DFT results

Task: estimate the r2SCAN+U, scaled to measurement result for CaInBr3 in Cmcm.
Answer: E_em(Mn²⁺) from r²SCAN+U 2.01 eV

Q: What does DFT-r2SCAN give for B2 ScAl in Pm-3m?
A: The density is 3.12 g cm⁻³, the E_hull (compound itself excluded from the hull) is 6 meV/atom, the cohesive energy per atom is 4.28 eV atom⁻¹ and the DOS(E_F) is 0.36 per eV per atom.

Task: estimate the PET-MAD, on structures that it relaxed and DFT didn't result for a tetragonal Hf2TiN3(001) slab in I4/mmm (remark: on (001), O next to Hf, H to N).
Answer: H2O dissociation final-state energy E_FS (adjacent fragments, ML potential energies and geometries) -0.21 eV

Q: What does r2SCAN+rVV10 give for Mg2CdZnSe4 in I-42m?
A: The bulk modulus is 55 GPa.

Task: estimate the r2SCAN+rVV10 result for monoclinic SiTeS in C2/m.
Answer: magnetic moment per atom 0.0 μB/atom

Q: What does DFT-r2SCAN give for Ta5GaSn2 in I4/mcm?
A: The elongation of the Wulff polyhedron is 1, the flatness of the equilibrium crystal habit is 1.12, the area fraction of the dominant facet family in the Wulff shape is 32.2 %, the ⟨γ⟩_Wulff is 1.95 J/m2, the formation energy of a 5 nm nanoparticle is 0.130 eV atom⁻¹ and the Wulff shape sphericity Ψ is 0.97.

Task: estimate the r2SCAN+U result for monoclinic Li4Ni5Co3O16 in Cm.
Answer: density 4.94 g cm⁻³ and E_hull (compound itself excluded from the hull) 67 meV/atom

Q: What does DFT-r2SCAN give for monoclinic Rb2Ca6Si4O15 in P2/c?
A: The magnetic moment per atom is 0.0 μB/atom.

Q: What does r2SCAN+rVV10, against HSE06's band edges give for a Si dopant on a Te site in trigonal ordered Mg0.8Cd0.2Te in P3m1?
A: The E_C − E_D is 1.84 eV, the acceptor CTL w.r.t. VBM is 1.04 eV and the deepest defect level measured from the nearest band edge is 1.04 eV.

Task: estimate the DFT-HSE06 result for orthorhombic Rb2GeTeO6 in Imma.
Answer: theoretical band gap 1.7 eV

Task: estimate the DFT-r2SCAN result for an orthorhombic Sc3CuSi2(102) slab in Pnma.
Answer: electron work function 3.1 eV

Task: estimate the DFT-r2SCAN result for a rhombohedral Fe5Co4Ge(10-17) slab in R-3m.
Answer: specific surface energy 2.5 J/m2

Q: What does the study of adsorption in HSE06 (starting from r2SCAN's structures) give for a monoclinic Sr2PdAl2(110) slab in C2/c?
A: The HSE06 adsorption energy of O is -2.288 eV.

Q: What does DFT-r2SCAN give for a neutral Cu vacancy in CaCu3S3 in R-3 (Cu-rich)?
A: The defect formation enthalpy ΔH_f is 0.9 eV.

Q: What does DFT-r2SCAN give for tetragonal PrNi2GeP in P4/nmm (remark: 4f levels left out)?
A: The theoretical band gap is 0.0 eV.

Task: estimate the an optimally tuned hybrid (PBE-based) result for monoclinic Cu2ZnSiSe2S2 in C2.
Answer: short-range HFX fraction α_SR (tuned) 27.6 % and ⟨r²⟩ − ⟨r⟩² of the Wannier function used for tuning 0.66 Å²

Q: What does HSEsol give for orthorhombic SrNb2O4 in Pbcm?
A: The theoretical min. direct gap is 2.19 eV, the density is 6.18 g cm⁻³ and the E_hull (compound itself excluded from the hull) is -66 meV/atom.

Task: estimate the DFT-r2SCAN result for orthorhombic HfVW in Imma.
Answer: density 13.38 g cm⁻³, E_hull (compound itself excluded from the hull) 1 meV/atom, cohesive energy per atom 6.44 eV atom⁻¹ and DOS(E_F) 1.33 per eV per atom

Q: What does r2SCAN+rVV10 give for a half-Heusler ZrPdSn(100) slab?
A: The specific surface energy is 1.9 J/m2.

Q: What does r2SCAN+rVV10 give for NaGdBr4 in P2/c?
A: The maximum local moment m_max is 6.96 μB, the saturation magnetisation μ_0M_s is 0.00 T and the magnetic energy difference ΔE = E_other − E_FM (lowest-energy other order) is -1 meV per magnetic atom.

Q: What does DFT-r2SCAN give for Mg in an interstitial position in trigonal SrGe4O9 in P321?
A: The voltage on addition of one Mg atom is 0.69 V, the effective volume of one added magnesium atom is 13.9 Å^3 and the ΔM_tot of the cell on adding one Mg atom is 0.00 μB.

Q: What does DFT-HSE06 give for trigonal In12(NF6)(PF6)11 in P-3m1?
A: The theoretical band gap is 1.8 eV.

Q: What does DFT-HSE06 give for tetragonal Sr2CaTi3O9 in P4/mmm?
A: The theoretical band gap is 3.4 eV.

Q: What does RPBE give for a monoclinic Cu3PdO6(001) slab in P2/m (slab: large)?
A: The OH adsorption energy using the revised PBE functional of Hammer, Hansen and Nørskov is 1.37 eV, the OOH adsorption energy using the revised PBE functional of Hammer, Hansen and Nørskov is 4.27 eV and the E_ads(OH) − E_ads(OOH) (RPBE) is -2.897 eV.

Task: estimate the r2SCAN+U result for cubic Sm2V2O7 in Fd-3m.
Answer: bulk modulus 208 GPa

Q: What does r2SCAN0 give for TlSr23Zr4O32 in Cmmm?
A: The density is 4.99 g cm⁻³ and the E_hull (compound itself excluded from the hull) is 38 meV/atom.

Q: What does r2SCAN+rVV10 give for rhombohedral potassium chromium disulfide (KCrS2) in R-3m (remark: the magnetic order is undecided)?
A: The maximum local moment m_max is 2.83 μB, the saturation magnetisation μ_0M_s is 0.43 T and the magnetic energy difference ΔE = E_other − E_FM (lowest-energy other order) is 0.0 meV per magnetic atom.
In experiments on it, the ordered moment is 3.04 μB (for Cr, powder neutron diffraction).

Task: estimate the DFT-r2SCAN result for orthorhombic Y4Ru4O13F in Imm2.
Answer: V/N 12 Å3/atom

Q: What does DFT-r2SCAN give for a PdRhO2 delafossite(11-20) slab?
A: The specific surface energy is 1.6 J/m2.

Task: estimate the DFT-r2SCAN result for orthorhombic MgZn2S3 in Fdd2.
Answer: G-modulus 29 GPa and Young modulus 77 GPa

Task: estimate the DFT-HSE06 result for triclinic CuC3H6S3I in P-1.
Answer: theoretical min. direct gap 2.38 eV

Task: estimate the DFT-r2SCAN result for interstitial O in Ba4AlSi3 in Pmm2.
Answer: O–host binding energy for a single guest atom 5.21 eV, effective volume of one added oxygen atom 2.5 Å^3 and ΔM_tot of the cell on adding one O atom -3.74 μB